Calculated properties

Crystal  System  Method  Remark  Zinc-67 quadrupolar coupling C_Q [MHz]
InGaZnO4 (amorphous, quench rate = 3 K/ps)  Zn atom (bonded to 4 O; 3.72 Å from the defect) at an O vacancy holding one H (charge -1; as H on metal; the missing O was bonded to 1 In, 1 Ga and 1 Zn; nearest metals In at 1.7 Å, Ga at 1.8 Å, Zn at 2.1 Å, Zn at 2.8 Å and Ga at 3.1 Å)  HSE06 on r²SCAN geometries  such values missed their lab check; a learned potential made the glass; metals trap two of the electrons, and in HSE06 such forms are almost never as stable as charge +1  17.0